| compound | symmetry | method | remark | highest zone-center phonon [cm⁻¹] |
|---|---|---|---|---|
| YLa2Mg | P4mm | GGA-PBEsol | without LO-TO splitting | 204 |
| ScYCSe | R3m | GGA-PBEsol | without LO-TO splitting | 479 |
| MoCu2Cl6 | R3 | rVV10 | without LO-TO splitting | 307 |
| CuPt2SrSi2 | P-3m1 | GGA-PBEsol | without LO-TO splitting | 345 |
| Cr2Fe | Fmmm | SevenNet-0 (machine-learned potential) | without LO-TO splitting | 229 |
| InVSe2 | P-6m2 | PET-OMAD-S (machine-learned potential) | without LO-TO splitting | 375 |
| AlAuS2 | P2/c | GGA-PBEsol | without LO-TO splitting | 442 |
| Ir3CoSi2 | Pmc21 | GGA-PBEsol | without LO-TO splitting | 408 |